When Rb2ZrCl2Br4 (C2/m) is calculated with HSE06, the calculated smallest direct gap is 4.060 eV.
We ran HSE06 on In3Al3Sb2As4 (P3m1) ((11-20) biaxial strain, ε = -1%) and found that its calculated smallest direct gap is 0.895 eV, its energy relative to the unstrained cell is 2.144 meV/atom and its mean in-plane stress, positive in tension is -1.246 GPa.
We ran r²SCAN0+SOC on Li2Nb2Se3S (P3m1) and found that its calculated smallest direct gap is 2.083 eV.
When GaS (R3m) is calculated with HSE06+D3(BJ), the calculated smallest direct gap is 2.777 eV. When GaS (P63/mmc) is measured, the smallest direct gap is 2.8 eV (298 K, approximate one-photon absorption edge).
When Cu2In4SbPTe4 (C222) is calculated with HSE06, the calculated smallest direct gap is 0.716 eV.
When Na2GeN2 (I4/mmm) ((100) biaxial strain, ε = +1.5%) is calculated with HSEsol, the calculated smallest direct gap is 1.518 eV, the energy relative to the unstrained cell is 2.753 meV/atom and the mean in-plane stress, positive in tension is 1.796 GPa.
When Rb2NaRhI4Br2 (C2/m) (at 4 GPa) is calculated with rev-vdW-DF2, the calculated smallest direct gap is 1.146 eV.
When Pb3CdSTe3 (R3m) is calculated with WC, the calculated smallest direct gap is 0.646 eV.
When RbLi2F3 (I4/mmm) is calculated with MS1, the calculated smallest direct gap is 8.257 eV.
When RbCdSbBr3Cl3 (P1) (under uniaxial strain of -0.8% in the [100] direction) is calculated with r²SCAN, the calculated smallest direct gap is 3.461 eV.
We ran HSE06 on Zn6S2TeSe3 (P1) (under uniaxial strain of +1.5% in the [001] direction) and found that its calculated smallest direct gap is 2.395 eV.
We ran HSE06 on BeCd2O3 (Imm2) (in the BeZn2O3 lattice) and found that its calculated smallest direct gap is 2.295 eV.